Relaxed structures from a DFT study of a free-standing (100) film of 6 cation layers cut from polar orthorhombic (Pca21) ZrO2; polar axis c, 1×2 cell, bare, doped with 1 La for Zr and 1 F for O per 51 Å² cell

They can include metastable forms, forms that only their symmetry keeps from distorting, and reference structures, such as a clean host or a free molecule. Many lattices were held, and may come from another functional. Learned potentials proposed many of the starting structures, and made any amorphous part.

A film (1 F, 1 La, 47 O and 23 Zr atoms), relaxed in r2SCAN+rVV10:
72
Lattice="5.0622 0 0 0 10.1693 0 0 0 29.5" pbc="T T F"
O 2.505 2.5 6.979
O 2.509 7.59 6.984
O 0.019 0.098 7.141
O 0.021 5.186 7.135
Zr 1.308 3.785 7.912
Zr 1.308 8.87 7.918
Zr 3.768 1.297 8.061
Zr 3.771 6.381 8.06
O 4.881 2.819 8.79
O 4.887 7.9 8.8
O 2.451 5.063 8.997
O 2.449 10.149 9.008
O 2.441 2.532 9.587
O 2.445 7.617 9.593
O 4.858 0.343 9.862
O 4.86 5.424 9.855
Zr 3.752 3.797 10.526
Zr 3.753 8.883 10.532
Zr 1.331 1.268 10.788
Zr 1.325 6.356 10.786
O 0.284 2.955 11.438
O 0.284 8.044 11.448
O 2.675 5.076 11.768
O 2.682 10.161 11.78
O 2.693 2.538 12.183
O 2.689 7.624 12.192
O 0.284 5.521 12.544
O 0.294 0.439 12.555
Zr 1.346 3.797 13.171
Zr 1.347 8.88 13.182
Zr 3.74 1.263 13.461
Zr 3.736 6.344 13.462
O 4.777 3 14.079
O 4.786 8.077 14.093
O 2.388 5.079 14.457
O 2.392 10.164 14.474
O 2.38 2.539 14.807
O 2.387 7.622 14.832
O 4.783 0.455 15.219
O 4.78 5.544 15.205
Zr 3.734 3.8 15.822
Zr 3.746 8.884 15.835
Zr 1.363 1.246 16.107
Zr 1.323 6.355 16.126
O 0.301 2.971 16.732
O 0.295 8.087 16.769
O 2.706 0.001 17.124
O 2.676 5.089 17.088
O 2.727 2.53 17.454
O 2.696 7.649 17.516
O 0.252 5.471 17.833
O 0.325 0.467 17.882
Zr 1.327 3.749 18.459
Zr 1.395 8.972 18.53
Zr 3.73 6.324 18.72
Zr 3.764 1.291 18.812
O 4.812 2.96 19.489
O 4.989 7.889 19.457
O 2.315 5.14 19.636
O 2.58 10.108 19.763
O 2.338 2.581 20.105
O 2.539 7.593 20.26
O 4.973 0.268 20.498
O 4.707 5.47 20.537
Zr 3.569 3.909 21.135
Zr 3.953 8.838 21.094
Zr 1.249 6.362 21.265
La 1.233 1.465 21.792
O 0.177 7.809 22.193
O 4.386 2.605 22.325
O 2.193 4.939 22.257
F 2.782 9.801 22.521

A film (1 F, 1 La, 47 O and 23 Zr atoms), relaxed in r2SCAN+rVV10:
72
Lattice="5.0622 0 0 0 10.1693 0 0 0 29.5" pbc="T T F"
O 2.502 2.456 6.988
O 2.49 7.528 6.986
O 0.011 0.044 7.124
O 0.004 5.12 7.144
Zr 1.297 3.73 7.925
Zr 1.292 8.816 7.914
Zr 3.765 1.239 8.056
Zr 3.754 6.323 8.063
O 4.886 2.749 8.814
O 4.873 7.84 8.793
O 2.438 5.009 9.012
O 2.447 10.093 8.987
O 2.439 2.478 9.597
O 2.432 7.561 9.598
O 4.863 0.267 9.838
O 4.852 5.362 9.863
Zr 3.743 3.743 10.54
Zr 3.744 8.827 10.528
Zr 1.312 1.215 10.778
Zr 1.316 6.298 10.793
O 0.266 7.974 11.448
O 0.259 2.885 11.47
O 2.665 5.023 11.784
O 2.664 10.111 11.751
O 2.678 2.491 12.193
O 2.676 7.57 12.202
O 0.267 0.362 12.522
O 0.268 5.452 12.556
Zr 1.34 3.744 13.189
Zr 1.331 8.827 13.179
Zr 3.741 1.211 13.447
Zr 3.723 6.288 13.471
O 4.801 2.918 14.136
O 4.783 7.998 14.093
O 2.396 10.116 14.424
O 2.38 5.028 14.486
O 2.386 2.5 14.819
O 2.376 7.567 14.847
O 4.799 0.36 15.159
O 4.779 5.469 15.22
Zr 3.745 8.828 15.827
Zr 3.731 3.755 15.853
Zr 1.328 1.206 16.078
Zr 1.317 6.293 16.146
O 0.203 2.838 16.842
O 0.286 7.991 16.77
O 2.675 10.128 17.03
O 2.651 5.04 17.15
O 2.669 2.515 17.445
O 2.708 7.588 17.525
O 0.272 0.307 17.773
O 0.186 5.376 17.863
Zr 1.37 3.773 18.54
Zr 1.373 8.885 18.471
Zr 3.83 1.32 18.673
Zr 3.687 6.259 18.818
O 5.028 7.773 19.505
O 2.516 0.035 19.59
O 0.025 2.69 19.583
O 2.216 5.189 19.779
O 2.586 2.563 20.08
O 2.49 7.74 20.227
O 4.947 0.207 20.382
O 4.664 5.429 20.593
Zr 1.322 1.37 21.141
Zr 1.002 6.691 21.147
Zr 3.684 9.104 21.212
La 3.694 3.784 21.696
O 2.59 0.231 22.234
O 4.982 7.945 22.219
O 0.594 2.743 22.314
F 2.15 5.661 22.514

A film (1 F, 1 La, 47 O and 23 Zr atoms), relaxed in r2SCAN+rVV10:
72
Lattice="5.0622 0 0 0 10.1693 0 0 0 29.6" pbc="T T F"
O 2.49 2.449 7.034
O 2.477 7.516 7.024
O 5.059 0.033 7.16
O 5.05 5.104 7.183
Zr 1.282 3.722 7.97
Zr 1.279 8.807 7.952
Zr 3.754 1.229 8.096
Zr 3.741 6.313 8.1
O 4.863 7.825 8.831
O 4.879 2.732 8.865
O 2.438 10.083 9.021
O 2.428 5 9.054
O 2.43 2.468 9.644
O 2.422 7.55 9.635
O 4.856 0.248 9.871
O 4.846 5.344 9.9
Zr 3.733 3.733 10.585
Zr 3.735 8.815 10.567
Zr 1.296 1.206 10.817
Zr 1.308 6.286 10.83
O 0.239 2.866 11.527
O 0.255 7.956 11.486
O 2.654 5.012 11.825
O 2.648 10.101 11.779
O 2.663 2.483 12.243
O 2.67 7.559 12.237
O 0.247 0.34 12.553
O 0.257 5.435 12.592
Zr 1.328 3.736 13.236
Zr 1.326 8.817 13.214
Zr 3.734 1.202 13.485
Zr 3.721 6.283 13.51
O 4.784 7.98 14.136
O 4.802 2.895 14.202
O 2.387 10.113 14.446
O 2.38 5.022 14.524
O 2.368 2.497 14.869
O 2.375 7.563 14.876
O 4.79 0.348 15.195
O 4.787 5.443 15.258
Zr 3.715 3.745 15.892
Zr 3.736 8.825 15.869
Zr 1.307 1.199 16.126
Zr 1.321 6.292 16.178
O 0.281 7.976 16.807
O 0.129 2.795 16.961
O 2.632 10.107 17.038
O 2.665 5.042 17.187
O 2.627 2.512 17.489
O 2.703 7.583 17.54
O 0.235 0.28 17.809
O 0.209 5.398 17.904
Zr 1.375 8.877 18.493
Zr 1.394 3.815 18.589
Zr 3.908 1.425 18.706
Zr 3.722 6.304 18.864
O 4.945 7.882 19.526
O 2.498 0.134 19.583
O 0.154 2.67 19.662
O 2.236 5.229 19.831
O 2.689 2.645 20.141
O 2.43 7.802 20.223
O 4.936 0.281 20.455
O 4.674 5.459 20.611
Zr 1.453 1.312 21.044
Zr 3.719 9.07 21.208
Zr 1.036 6.687 21.272
La 3.395 4.12 21.835
O 2.562 0.189 22.235
O 4.937 7.976 22.277
F 0.959 2.828 22.375
O 2.052 5.674 22.576

A film (1 F, 1 La, 47 O and 23 Zr atoms), relaxed in r2SCAN+rVV10:
72
Lattice="5.0622 0 0 0 10.1693 0 0 0 29.4" pbc="T T F"
O 4.995 0.069 7.011
O 2.47 2.626 7.024
O 2.461 7.688 7.028
O 4.996 5.158 7.052
Zr 3.736 1.344 7.958
Zr 1.207 3.883 7.981
Zr 3.724 6.429 7.985
Zr 1.195 8.97 7.96
O 2.463 0.075 8.885
O 5.005 2.607 8.903
O 2.461 5.159 8.937
O 4.992 7.703 8.915
O 4.996 0.072 9.624
O 2.471 2.617 9.64
O 2.461 7.701 9.641
O 4.99 5.159 9.679
Zr 1.194 1.347 10.603
Zr 3.712 3.892 10.64
Zr 1.206 6.432 10.631
Zr 3.741 8.967 10.608
O 2.475 0.079 11.591
O 4.987 2.611 11.609
O 5.004 7.703 11.626
O 2.443 5.153 11.653
O 5.007 0.072 12.209
O 2.451 2.618 12.233
O 2.477 7.699 12.225
O 4.973 5.156 12.297
Zr 3.736 1.338 13.21
Zr 1.203 8.965 13.234
Zr 1.199 3.888 13.264
Zr 3.719 6.45 13.284
O 2.504 0.047 14.226
O 4.94 2.651 14.243
O 2.467 5.153 14.309
O 5.006 7.709 14.27
O 5.029 0.094 14.804
O 2.411 2.62 14.83
O 2.479 7.695 14.819
O 5.016 5.165 14.97
Zr 3.684 3.846 15.841
Zr 3.725 9.009 15.815
Zr 1.163 1.36 15.883
Zr 1.247 6.427 15.93
O 2.542 0.184 16.824
O 4.925 2.607 16.843
O 5.032 7.771 16.88
O 2.688 5.282 16.952
O 5.055 0.129 17.444
O 2.509 7.81 17.376
O 2.46 2.726 17.508
O 0.262 5.365 17.715
Zr 3.831 1.469 18.434
Zr 3.816 6.614 18.441
Zr 1.246 9.007 18.456
Zr 1.513 4.121 18.71
O 2.485 0.177 19.382
O 0.13 2.713 19.437
O 5.038 7.818 19.545
O 3.087 5.094 19.574
O 2.494 7.76 19.957
O 4.999 0.205 20.083
O 2.696 2.608 20.229
O 0.586 5.009 20.545
Zr 3.707 9.058 20.946
Zr 1.339 1.306 21.027
Zr 4.162 3.774 21.064
La 1.332 6.759 21.689
O 2.27 10.016 22.011
O 0.135 2.459 22.128
O 4.466 7.808 22.235
F 3.09 4.932 22.389

A film (1 F, 1 La, 47 O and 23 Zr atoms), relaxed in r2SCAN+rVV10:
72
Lattice="5.0622 0 0 0 10.1693 0 0 0 29.5" pbc="T T F"
O 2.585 2.411 6.999
O 2.58 7.489 6.986
O 0.096 0.007 7.155
O 0.094 5.088 7.153
Zr 1.383 3.689 7.931
Zr 1.383 8.77 7.925
Zr 3.844 1.201 8.078
Zr 3.841 6.287 8.07
O 4.962 2.722 8.814
O 4.949 7.812 8.803
O 2.523 4.969 9.019
O 2.524 10.051 9.013
O 2.521 2.435 9.608
O 2.505 7.524 9.589
O 4.93 0.25 9.879
O 4.931 5.336 9.873
Zr 3.833 3.702 10.544
Zr 3.816 8.785 10.537
Zr 1.397 1.179 10.806
Zr 1.407 6.256 10.798
O 0.374 2.879 11.459
O 0.353 7.945 11.457
O 2.761 4.984 11.789
O 2.744 10.066 11.789
O 2.783 2.449 12.208
O 2.774 7.532 12.169
O 0.356 0.352 12.568
O 0.375 5.439 12.571
Zr 1.442 3.711 13.191
Zr 1.413 8.779 13.172
Zr 3.81 1.165 13.489
Zr 3.816 6.266 13.471
O 4.901 2.882 14.115
O 4.819 8.024 14.113
O 2.482 4.99 14.484
O 2.436 10.083 14.48
O 2.488 2.457 14.841
O 2.393 7.534 14.752
O 4.86 5.475 15.227
O 4.829 0.384 15.257
Zr 3.858 3.708 15.843
Zr 3.725 8.804 15.805
Zr 1.376 1.239 16.136
Zr 1.455 6.219 16.141
O 0.453 2.982 16.785
O 0.175 7.921 16.897
O 2.855 4.973 17.101
O 2.69 10.121 17.154
O 2.623 7.651 17.289
O 2.869 2.468 17.534
O 0.28 0.475 17.879
O 0.608 5.408 17.905
Zr 1.38 8.93 18.366
Zr 1.566 3.744 18.535
La 3.935 6.452 18.786
Zr 3.782 1.231 18.935
F 4.542 8.619 19.488
O 0.016 2.852 19.602
O 2.189 0.131 19.734
O 2.487 5.062 19.92
O 1.978 7.759 20.008
O 2.59 2.582 20.27
O 4.53 0.466 20.827
O 4.88 5.709 21.073
Zr 1.069 1.573 21.318
Zr 3.052 9.19 21.33
Zr 3.88 3.918 21.351
Zr 1.736 6.174 21.538
O 2.046 0.265 22.412
O 0.067 2.845 22.402
O 2.501 4.649 22.514
O 2.752 7.615 22.467

A film (1 F, 1 La, 47 O and 23 Zr atoms), relaxed in r2SCAN+rVV10:
72
Lattice="5.0622 0 0 0 10.1693 0 0 0 29.6" pbc="T T F"
O 2.513 2.448 6.995
O 2.511 7.534 6.994
O 0.029 0.054 7.163
O 0.028 5.137 7.161
Zr 1.316 3.73 7.929
Zr 1.315 8.814 7.931
Zr 3.773 1.246 8.082
Zr 3.772 6.33 8.079
O 4.882 2.776 8.805
O 4.879 7.861 8.804
O 2.45 5.01 9.024
O 2.451 10.095 9.028
O 2.447 2.478 9.602
O 2.44 7.564 9.598
O 4.854 0.306 9.892
O 4.85 5.392 9.887
Zr 3.758 3.744 10.543
Zr 3.751 8.83 10.542
Zr 1.339 1.219 10.811
Zr 1.333 6.306 10.808
O 0.313 2.932 11.443
O 0.295 8.009 11.449
O 2.688 5.024 11.799
O 2.691 10.108 11.808
O 2.714 2.484 12.198
O 2.692 7.572 12.186
O 0.312 0.419 12.586
O 0.306 5.495 12.584
Zr 1.362 3.745 13.181
Zr 1.35 8.835 13.192
Zr 3.744 1.204 13.497
Zr 3.739 6.309 13.473
O 4.77 2.977 14.074
O 4.745 8.078 14.063
O 2.383 5.037 14.496
O 2.387 10.117 14.513
O 2.382 2.492 14.821
O 2.355 7.579 14.798
O 4.786 0.45 15.27
O 4.75 5.546 15.254
Zr 3.748 3.76 15.805
Zr 3.727 8.825 15.848
Zr 1.36 6.318 16.125
Zr 1.374 1.221 16.155
O 0.354 3.077 16.708
O 0.304 8.045 16.699
O 2.691 4.986 17.164
O 2.791 10.164 17.179
O 2.796 7.478 17.43
O 2.704 2.51 17.497
O 0.339 5.554 17.932
O 0.369 0.71 17.957
Zr 1.323 3.748 18.515
Zr 3.687 6.144 18.704
La 1.349 8.885 18.721
Zr 3.747 1.324 18.797
O 4.7 3.06 19.406
F 4.388 7.973 19.518
O 2.33 5.107 19.77
O 2.658 0.111 20.002
O 2.301 2.598 20.267
O 4.769 5.473 20.591
O 0.018 0.073 20.659
O 2.281 7.677 20.741
Zr 3.68 3.873 21.242
Zr 1.33 1.257 21.495
Zr 3.662 9.007 21.534
Zr 1.207 6.282 21.623
O 4.969 2.615 22.119
O 4.952 7.693 22.34
O 2.413 4.916 22.438
O 2.511 0.087 22.606

A film (1 F, 1 La, 47 O and 23 Zr atoms), relaxed in r2SCAN+rVV10:
72
Lattice="5.0622 0 0 0 10.1693 0 0 0 29.6" pbc="T T F"
O 2.488 2.43 7.02
O 2.507 7.533 7.031
O 0.009 0.038 7.2
O 0.017 5.133 7.188
Zr 1.297 3.717 7.957
Zr 1.305 8.807 7.968
Zr 3.753 1.236 8.111
Zr 3.764 6.321 8.113
O 4.85 2.774 8.826
O 4.883 7.843 8.852
O 2.438 5.002 9.045
O 2.433 10.089 9.07
O 2.408 2.476 9.621
O 2.444 7.555 9.637
O 4.835 0.302 9.925
O 4.841 5.374 9.917
Zr 3.723 3.737 10.568
Zr 3.752 8.82 10.582
Zr 1.332 1.201 10.842
Zr 1.319 6.301 10.835
O 0.26 2.896 11.482
O 0.311 8.019 11.487
O 2.655 5.011 11.824
O 2.688 10.098 11.841
O 2.672 2.477 12.201
O 2.711 7.561 12.233
O 0.309 0.404 12.628
O 0.281 5.498 12.599
Zr 1.302 3.737 13.193
Zr 1.369 8.814 13.224
Zr 3.751 1.234 13.503
Zr 3.738 6.292 13.544
O 4.676 3.021 14.105
O 4.79 8.045 14.128
O 2.352 5.025 14.522
O 2.397 10.116 14.54
O 2.25 2.5 14.78
O 2.395 7.576 14.868
O 4.757 0.486 15.291
O 4.758 5.524 15.291
Zr 3.556 3.803 15.826
Zr 3.766 8.833 15.876
Zr 1.452 1.122 16.136
Zr 1.316 6.356 16.237
F 0.283 2.997 16.663
O 0.379 8.219 16.784
O 2.694 5.092 17.162
O 2.75 10.072 17.192
O 2.774 2.416 17.316
O 2.701 7.61 17.586
O 0.273 5.712 17.924
O 0.429 0.604 17.953
Zr 1.401 8.939 18.633
Zr 3.794 1.235 18.792
La 1.327 3.79 18.838
Zr 3.781 6.443 18.906
O 4.285 3.013 19.514
O 4.799 8.145 19.466
O 2.437 0.14 19.807
O 2.551 5.3 20.002
O 2.367 7.793 20.343
O 4.891 0.411 20.612
O 5.013 5.332 20.669
O 2.15 2.715 20.902
Zr 3.731 9.054 21.315
Zr 3.691 3.947 21.497
Zr 1.343 6.433 21.531
Zr 1.186 1.282 21.777
O 5.031 7.835 22.202
O 4.863 2.637 22.451
O 2.485 10.103 22.507
O 2.524 5.249 22.58

A film (1 F, 1 La, 47 O and 23 Zr atoms), relaxed in r2SCAN+rVV10:
72
Lattice="5.0622 0 0 0 10.1693 0 0 0 29.5" pbc="T T F"
O 2.547 2.44 6.999
O 2.552 7.535 6.981
O 0.065 5.13 7.139
O 0.064 0.047 7.164
Zr 1.347 3.729 7.921
Zr 1.354 8.809 7.926
Zr 3.811 1.24 8.084
Zr 3.811 6.325 8.062
O 4.921 2.77 8.802
O 4.923 7.849 8.801
O 2.491 5.007 9.002
O 2.49 10.09 9.026
O 2.486 2.473 9.612
O 2.48 7.56 9.583
O 4.896 0.299 9.895
O 4.895 5.375 9.862
Zr 3.802 3.741 10.538
Zr 3.784 8.825 10.538
Zr 1.381 1.212 10.816
Zr 1.369 6.302 10.785
O 0.346 2.917 11.445
O 0.323 7.996 11.45
O 2.715 5.018 11.768
O 2.727 10.099 11.806
O 2.753 2.478 12.222
O 2.722 7.564 12.166
O 0.347 0.407 12.594
O 0.327 5.476 12.553
Zr 1.397 3.753 13.172
Zr 1.379 8.822 13.187
Zr 3.8 1.201 13.51
Zr 3.779 6.314 13.455
O 4.851 2.938 14.098
O 4.764 8.078 14.067
O 2.427 5.04 14.455
O 2.417 10.132 14.507
O 2.363 7.587 14.764
O 2.452 2.498 14.855
O 4.798 5.504 15.221
O 4.824 0.438 15.325
Zr 3.814 3.771 15.835
Zr 3.704 8.82 15.87
Zr 1.438 1.253 16.119
Zr 1.406 6.298 16.098
O 0.243 7.986 16.72
O 0.354 2.996 16.775
O 2.715 4.971 17.098
O 2.727 10.158 17.201
O 2.733 7.463 17.352
O 2.684 2.491 17.591
F 0.271 0.591 17.934
O 0.406 5.55 17.924
Zr 1.376 3.808 18.574
Zr 3.79 6.271 18.69
La 1.272 8.703 18.792
Zr 3.64 1.309 18.958
O 4.869 2.886 19.494
O 4.191 8.03 19.568
O 2.536 5.104 19.708
O 2.372 0.158 19.948
O 2.409 2.622 20.319
O 4.842 0.242 20.618
O 4.947 5.442 20.619
O 2.013 7.747 20.941
Zr 3.699 3.966 21.288
Zr 1.209 1.351 21.463
Zr 3.567 9 21.48
Zr 1.058 6.377 21.894
O 4.996 2.759 22.222
O 2.379 0.162 22.519
O 2.455 5.018 22.467
O 4.707 7.724 22.515

A film (1 F, 1 La, 47 O and 23 Zr atoms), relaxed in r2SCAN+rVV10:
72
Lattice="5.0622 0 0 0 10.1693 0 0 0 29.5" pbc="T T F"
O 2.507 2.453 7.003
O 2.51 7.544 7.004
O 0.02 0.05 7.163
O 0.023 5.139 7.154
Zr 1.309 3.738 7.933
Zr 1.309 8.821 7.939
Zr 3.769 1.249 8.083
Zr 3.773 6.334 8.079
O 4.885 2.77 8.813
O 4.887 7.854 8.824
O 2.453 5.018 9.015
O 2.449 10.103 9.027
O 2.445 2.485 9.612
O 2.441 7.574 9.61
O 4.859 0.296 9.885
O 4.862 5.377 9.873
Zr 3.756 3.752 10.548
Zr 3.747 8.839 10.554
Zr 1.328 1.227 10.81
Zr 1.327 6.31 10.803
O 0.293 2.919 11.461
O 0.272 7.99 11.48
O 2.675 5.033 11.779
O 2.672 10.116 11.799
O 2.701 2.496 12.215
O 2.688 7.581 12.203
O 0.28 0.392 12.572
O 0.286 5.479 12.568
Zr 1.358 3.765 13.191
Zr 1.335 8.834 13.197
Zr 3.744 1.218 13.491
Zr 3.753 6.326 13.484
O 4.814 2.933 14.108
O 4.763 8.061 14.137
O 2.414 5.049 14.466
O 2.365 10.144 14.487
O 2.399 2.514 14.846
O 2.343 7.597 14.815
O 4.804 5.506 15.237
O 4.771 0.417 15.264
Zr 3.75 3.777 15.834
Zr 3.659 8.861 15.862
Zr 1.337 1.256 16.118
Zr 1.364 6.305 16.162
O 0.327 2.988 16.77
O 0.076 7.953 16.905
O 2.663 0.034 17.141
O 2.75 5.025 17.077
O 2.497 7.722 17.426
O 2.731 2.503 17.57
O 0.258 0.51 17.913
O 0.541 5.452 17.925
Zr 1.328 3.72 18.478
Zr 1.269 9.014 18.486
La 3.847 6.478 18.827
Zr 3.722 1.26 18.93
O 4.863 2.945 19.526
O 4.979 8.259 19.728
O 2.414 10.101 19.808
F 2.441 4.892 19.869
O 2.516 2.483 20.417
O 4.784 0.458 20.709
O 2.51 7.517 20.715
O 5.01 5.362 20.82
Zr 3.874 3.807 21.42
Zr 3.795 8.96 21.442
Zr 1.328 1.266 21.521
Zr 1.29 6.398 21.808
O 0.117 2.686 22.368
O 2.58 4.989 22.47
O 5.058 7.809 22.497
O 2.49 10.165 22.475

A film (1 F, 1 La, 47 O and 23 Zr atoms), relaxed in r2SCAN+rVV10:
72
Lattice="5.0622 0 0 0 10.1693 0 0 0 29.5" pbc="T T F"
O 2.694 2.244 7.037
O 2.782 7.405 6.99
O 0.198 4.931 7.172
O 0.164 10.022 7.219
Zr 1.472 3.531 7.944
Zr 1.52 8.645 7.905
Zr 3.992 6.173 8.098
Zr 3.943 1.08 8.151
O 0.021 2.571 8.946
O 2.641 4.844 8.894
O 0.184 7.59 8.929
O 2.592 9.938 9.003
O 2.699 7.425 9.588
O 2.57 2.344 9.656
O 4.978 5.233 9.928
O 4.965 0.155 9.984
Zr 3.744 3.729 10.581
Zr 1.314 6.453 10.707
Zr 3.68 8.87 10.67
Zr 1.265 1.333 10.887
O 0.29 2.981 11.585
O 0.008 7.808 11.638
O 2.64 5.053 11.65
O 2.654 0.049 11.866
O 2.393 7.751 12.118
O 2.707 2.532 12.312
F 0.512 5.456 12.618
O 0.261 0.513 12.663
Zr 1.261 8.985 13.32
Zr 1.385 3.672 13.375
La 3.668 6.418 13.493
Zr 3.7 1.251 13.64
O 4.72 3.074 14.194
O 4.65 8.433 14.236
O 2.288 0.045 14.617
O 2.196 5.01 14.71
O 2.353 2.517 14.961
O 2.215 7.704 14.994
O 4.656 0.613 15.434
O 4.71 5.567 15.471
Zr 3.67 3.848 16.01
Zr 3.639 8.934 16.011
Zr 1.266 1.307 16.319
Zr 1.287 6.351 16.315
O 0.253 3.06 16.908
O 0.189 8.109 16.913
O 2.604 0.036 17.284
O 2.661 5.112 17.321
O 2.619 2.57 17.685
O 2.598 7.652 17.692
O 0.209 0.466 18.037
O 0.259 5.57 18.087
Zr 1.272 3.853 18.701
Zr 1.243 8.925 18.672
Zr 3.684 6.379 18.95
Zr 3.672 1.291 18.954
O 4.782 2.931 19.604
O 4.763 8.032 19.611
O 2.349 0.025 19.879
O 2.384 5.109 19.906
O 2.376 2.559 20.464
O 2.365 7.64 20.468
O 4.787 0.33 20.687
O 4.814 5.405 20.701
Zr 3.695 3.881 21.418
Zr 3.688 8.961 21.409
Zr 1.23 1.279 21.554
Zr 1.241 6.363 21.576
O 5.015 2.686 22.332
O 5.006 7.771 22.332
O 2.439 5.08 22.51
O 2.423 10.167 22.489

A film (1 F, 1 La, 47 O and 23 Zr atoms), relaxed in r2SCAN+rVV10:
72
Lattice="5.0622 0 0 0 10.1693 0 0 0 29.5" pbc="T T F"
O 2.562 2.335 6.996
O 2.627 7.505 6.989
O 0.127 5.098 7.126
O 0.056 10.123 7.205
Zr 1.361 3.655 7.889
Zr 1.372 8.729 7.933
Zr 3.817 1.176 8.11
Zr 3.873 6.287 8.066
O 2.615 4.882 8.83
O 4.946 2.698 8.851
O 5.001 7.777 8.942
O 2.488 10.016 9.004
O 2.455 2.419 9.618
O 2.51 7.477 9.59
O 4.958 5.302 9.866
O 4.86 0.282 9.968
Zr 3.719 3.769 10.491
Zr 3.637 8.882 10.582
Zr 1.226 6.445 10.829
Zr 1.239 1.353 10.865
O 0.222 2.997 11.557
O 2.687 5.102 11.588
O 0.024 7.964 11.633
O 2.637 0.108 11.836
O 2.456 7.819 12.127
O 2.643 2.606 12.284
O 0.239 0.547 12.679
O 0.599 5.603 12.722
Zr 1.29 3.815 13.285
Zr 1.249 9.01 13.259
La 3.674 6.403 13.427
Zr 3.637 1.313 13.546
O 4.652 3.176 14.193
O 4.761 8.347 14.298
O 2.315 0.028 14.584
O 2.242 4.998 14.837
O 2.302 2.491 14.939
O 2.334 7.692 15.069
O 4.645 0.646 15.387
F 4.751 5.565 15.533
Zr 3.602 3.701 16.003
Zr 3.726 8.959 15.981
Zr 1.27 1.263 16.267
Zr 1.47 6.368 16.37
O 0.273 3.049 16.885
O 0.225 8.037 16.927
O 2.595 10.165 17.272
O 2.799 5.083 17.354
O 2.637 2.525 17.648
O 2.636 7.598 17.737
O 0.189 0.393 17.99
O 0.352 5.546 18.071
Zr 1.283 3.809 18.688
Zr 1.255 8.886 18.656
Zr 3.68 1.227 18.934
Zr 3.75 6.31 18.974
O 4.803 2.87 19.575
O 4.821 7.963 19.634
O 2.424 5.041 19.91
O 2.376 10.129 19.872
O 2.403 2.491 20.443
O 2.433 7.563 20.504
O 4.821 0.267 20.656
O 4.863 5.328 20.687
Zr 3.725 3.811 21.403
Zr 3.74 8.892 21.415
Zr 1.266 1.207 21.537
Zr 1.288 6.292 21.579
O 5.05 2.615 22.31
O 5.054 7.701 22.342
O 2.484 5.004 22.511
O 2.467 10.108 22.48

A film (1 F, 1 La, 47 O and 23 Zr atoms), relaxed in r2SCAN+rVV10:
72
Lattice="5.0622 0 0 0 10.1693 0 0 0 29.6" pbc="T T F"
O 2.556 2.513 7.01
O 2.518 7.597 7.004
O 0.039 0.123 7.178
O 0.042 5.203 7.18
Zr 1.33 3.791 7.92
Zr 1.304 8.867 7.941
Zr 3.794 1.309 8.107
Zr 3.787 6.414 8.092
O 4.95 2.807 8.893
O 2.514 5.041 8.939
O 4.861 7.955 8.874
O 2.469 10.145 8.978
O 2.461 2.542 9.624
O 2.397 7.625 9.611
O 4.848 0.374 9.936
O 4.878 5.475 9.921
Zr 3.712 3.876 10.534
Zr 3.623 8.97 10.561
Zr 1.217 1.464 10.828
Zr 1.253 6.48 10.89
O 0.231 3.114 11.559
O 0.036 8.057 11.601
O 2.685 5.163 11.692
O 2.6 0.191 11.79
O 2.482 7.887 12.169
O 2.632 2.674 12.292
O 0.2 0.63 12.62
O 0.588 5.685 12.778
Zr 1.218 9.119 13.178
Zr 1.302 3.892 13.325
Zr 3.615 1.371 13.542
La 3.682 6.487 13.528
O 4.66 3.214 14.199
O 4.865 8.389 14.348
O 2.323 0.038 14.556
O 2.269 5.026 14.884
O 2.313 2.515 14.952
O 4.657 0.702 15.343
O 2.479 7.689 15.289
F 4.801 5.541 15.584
Zr 3.635 3.702 16.037
Zr 3.833 9.03 16.037
Zr 1.298 1.259 16.252
Zr 1.506 6.363 16.476
O 0.29 3.004 16.904
O 0.187 7.947 17.01
O 2.547 10.118 17.28
O 2.821 5.034 17.417
O 2.655 2.47 17.666
O 0.1 0.282 17.876
O 2.558 7.517 17.988
O 0.353 5.45 18.136
Zr 1.293 3.75 18.726
Zr 1.187 8.884 18.718
Zr 3.679 1.151 18.947
Zr 3.761 6.221 19.08
O 4.848 2.739 19.597
O 4.946 7.775 19.757
O 2.475 9.98 19.896
O 2.458 4.907 19.988
O 2.452 2.35 20.471
O 4.969 0.078 20.561
O 2.604 7.37 20.746
O 4.912 5.18 20.779
Zr 3.773 3.661 21.458
Zr 3.867 8.755 21.498
Zr 1.34 1.058 21.557
Zr 1.352 6.136 21.689
O 0.023 2.413 22.332
O 0.114 7.594 22.462
O 2.596 10.022 22.509
O 2.523 4.797 22.596
